Simulation summary

α-cristobalite SiO2(101) with 4.9 single silanols per nm², band of the bend of OH bonded to Hf and Si (mixed with the bend of OH bonded to Si; one mode per cell) at the reacting site after the step Hf-O-H* + AlMe3 → Hf-O-AlMe2* + CH4 (earlier: HfCl4 binds at O-H and loses Cl as HCl, then H2O replaces the grafted group's Cl with OH, releasing HCl (three times)), 1.6 nm² cell; rev-vdW-DF2 (remark: such values missed their lab check in r2SCAN+rVV10; the product may have lower forms); harmonic normal-mode frequency: 1057 cm-1